We ran r2SCAN on the (100) surface plane of Ba-Mg-Ga-Sn compound BaMgGaSn₂ (I4̄m2) (7.0 Å thick) and found that its D(E) averaged from about 0.2 eV below to about 0.2 eV above E_F is 0.404 states/eV per atom.

We ran PBEsol on the (001) surface plane of La-Pd-In compound La₂PdIn₂ (C2/m) (11.3 Å thick) and found that its work function φ is 3.71 eV.

When the Mg-Pt compound Mg₃Pt₇ (C2/m) is calculated with EAM (force field), the Hill shear modulus is 38.53 GPa, the Young's modulus (Voigt–Reuss–Hill average) is 107.3 GPa, the Voigt-Reuss-Hill Poisson ratio ν_VRH is 0.393, the longitudinal wave speed c_L in a polycrystal is 3.812 km s⁻¹, the transverse sound velocity v_t of the polycrystalline aggregate is 1.600 km s⁻¹ and the θ_D from elastic constants is 214.4 K.

When a slab cut parallel to the (101̄1) plane of Y-Rh-Au compound Y₄Rh₂Au (about 12 Å thick, orientation given in the ordered crystal's axes, with lutetium in place of the outermost yttrium) is calculated with r2SCAN, the D(E) averaged from about 0.2 eV below to about 0.2 eV above E_F is 0.714 states/eV per atom.

We ran PBEsol on the Ni-Al-Ag-Cu compound Ni₁₂AlAgCu₂ (P1̄) (remark: doubtful: it relaxed to a cell whose proportions differ from the given one's by over 8%) and found that its D(E) averaged from about 0.4 eV below to about 0.4 eV above E_F is 1.299 states/eV per atom, its spin polarization P close to the Fermi level is -41.63 %, its highest spin magnetic moment among all atomic sites is 0.484 μB and its E_mix (ref. Ni₆AgCu and Ni₆AlCu, both C2/m) is 1.476 meV atom⁻¹.

When the (001) surface plane of Ti₂TaGe₆ (titanium tantalum germanide) (C222) (20.2 Å thick) is calculated with HSE06, the D(E) averaged from about 0.2 eV below to about 0.2 eV above E_F is 0.390 states/eV per atom.

When Zn substituting for Cu in NaCuHf2Se5 (P21/m) (1 in 4) is calculated with PBEsol, the substitution energy is 0.14 eV.

When a freestanding sheet of SrCdAsI (R3̄m) (number of layers: 2) is calculated with HSE06+D3, the cleavage energy is 0.13 J/m2.

When the (001) surface of ScIrGa (Pnma) (15.0 Å film) is calculated with r2SCAN, the surface energy per unit area is 1.96 J/m2.

When NaCrSe₂ (sodium chromium selenide) (R3m) is calculated with SevenNet-0 (machine-learned potential), the E_form is -0.83 eV per atom.

We ran HSE06 on a neutral Li_Re center in Li₂ReO₃ (lithium rhenium oxide) (R3̄c) (48-atom simulation cell, with respect to the elemental phases) (remark: doubtful: it includes the strain energy of another functional's geometry) and found that its formation energy E_f is -2.02 eV.

We ran r2SCAN on the Er-Au-Sn compound ErAu₂Sn (I4/mmm) and found that its volume per atom is 21.2 Å3/atom.

When Ta₄Cr₂C₃ (tantalum chromium carbide) (P3m1) is calculated with HSE06, the D(E) averaged from about 0.4 eV below to about 0.4 eV above E_F is 0.292 states/eV per atom.

We ran rVV10 on Bi2SbGaTe6 (Pm) and found that its volume per atom is 33.9 Å3/atom.

We ran r2SCAN on V3AgS6 (R-3) and found that its computed VBM–CBM gap is 0.00 eV.

We ran HSE06 on Zn substituting for Ga (site 4 of 4) in Ga4Al2P3Sb3 (P3m1) (1 in 12) (remark: doubtful) and found that its total spin moment m_s of the cell is 0.000 μB and its highest spin magnetic moment among all atomic sites is 0.065 μB.